First-principles data

formula & case & functional & remark & result \\
\hline
substrate-free HfO2 film 6 cation layers thick, cut parallel to the (001) plane of the tetragonal P42/nmc crystal & indexed on a 3.6 × 3.6 × 5.2 Å cell, with 1 HF taken up on each face per 25 Å² cell & PBEsol on r²SCAN+rVV10 geometries & not checked against measurements; the film left that phase as it relaxed, and what it became depends on the search & excess energy per surface area (mean of both faces, relative to the crystal and free HF at 0 K) -0.241 J/m²; energy relative to the bulk monoclinic (P21/c) phase and free HF at 0 K 71.1 meV per cation; energy change from the bare film (per HF taken up, negative if favorable) -2.673 eV \\
freestanding (101)-oriented ZrO2 thin film 8 cation layers thick, cut from the ferroelectric orthorhombic Pca2_1 phase & polar axis c, with 1 H2O taken up on each face per 37 Å² cell & r²SCAN+rVV10 & not checked against measurements; includes the effect of the field from its faces' net charge; it may have no barrier to the lower form; only metastable & excess energy per surface area (mean of both faces, relative to the crystal and free H2O at 0 K) 1.274 J/m²; energy relative to the bulk monoclinic (P21/c) phase and free H2O at 0 K 403.3 meV per cation; energy above the lowest structure found for this film 72 meV per cation \\
substrate-free Hf0.5Zr0.5O2 film 7 cation layers thick, cut parallel to the (100) plane of the tetragonal P42/nmc crystal & indexed on a 3.6 × 3.6 × 5.2 Å cell, Hf and Zr in alternate planes, bare & PBEsol on r²SCAN+rVV10 geometries & not checked against measurements; the film left that phase as it relaxed, and what it became depends on the search & excess energy per surface area (mean of both faces, relative to the crystal) 1.423 J/m²; energy relative to the bulk monoclinic (P21/c) phase 577.3 meV per cation; magnitude of the difference between its faces' vacuum levels 0.00 eV \\